Calculated properties

Compound	Symmetry	Theory	Formation energy [eV atom⁻¹]
tetragonal TiNi<sub>14</sub>Si	P4/mmm	r²SCAN	-0.18
KCo2ThN2	P42/mcm	r²SCAN	-0.43
Ba6HfSn5O18	P-3m1	HSE	-2.46
sulvanite Cu<sub>3</sub>NbS<sub>4</sub>	P-43m	r²SCAN+rVV10	-0.69